DFT results

According to r²SCAN+rVV10, a (110)-oriented NbCu₃Te₂Se₂ surface [Cmm2] (remark: may be polar) has an E_surf of 0.71 J/m².